At the rev-vdW-DF2 level, monoclinic OsHCl6 (space group C2/m) shows a volume of 23 Å³ per atom.
According to r2SCAN, the point defect Pt_Pd (site 4 of 4) in trigonal Co7Pd4Ni3 (space group P3m1) (dopant: Pt, 8.33%) has a density of states within about 0.4 eV of the Fermi level of 0.895 states/eV per atom, a spin polarisation near the Fermi level of -62.62 % and a largest spin moment on one atom of 2.060 μB.
At the HSE06 level, the (10-11) facet of hexagonal TaCo6Si6 (space group P6/mmm) (slab thickness = 3.6 Å) (remark: doubtful: it includes the strain energy of another functional's geometry) shows a surface energy of 2.3 J/m².
At the r2SCAN level, a neutral Ge vacancy (site 2 of 3) in SiGe (space group P-6m2) (36-atom cell, Ge-rich) shows a formation energy of 3.7 eV.
According to LDA, the neutral point defect Co_Sn in trigonal Zr3CoAl3Sn2 (space group P31m) (27-atom supercell) (remark: doubtful: the cells may be in different spin or electronic states, so their differences needn't come from the stated change) has a density of states within about 0.4 eV of the Fermi level of 0.655 states/eV per atom.
According to r2SCAN+D3(BJ), the (100) surface of CdVO3 (space group Pnma) (21.4 Å film) has a surface energy of 1.0 J/m².
According to PBEsol, the (010) facet of wolframite-type NiWO4 (slab thickness = 11.2 Å) (remark: not the ground state) has a surface energy of 1.1 J/m².
According to HSE06, the (101) facet of tetragonal Hf4CuGa (space group P4/mcc) (slab thickness = 8.1 Å) has a density of states within about 0.2 eV of the Fermi level of 0.647 states/eV per atom.
According to EV93, the (100) facet of tetragonal Ag7Al (space group I4/mmm) (slab thickness = 6.1 Å) has a work function of 3.7 eV.
According to LDA, a sheet of RhNi3Se8 (space group P-3m1) (1 layer) (remark: doubtful: it includes the strain energy of another functional's geometry) has a formation energy of -0.1 eV per atom.
According to r2SCAN, the (11-20) surface of RuCo5Ni (space group R3m) (6.3 Å film) has a surface energy of 2.5 J/m².
At the HSE06 level, the (110) facet of tetragonal NbRu2RhAl2 (space group P4mm) (slab thickness = 4.3 Å) shows a work function of 4.5 eV.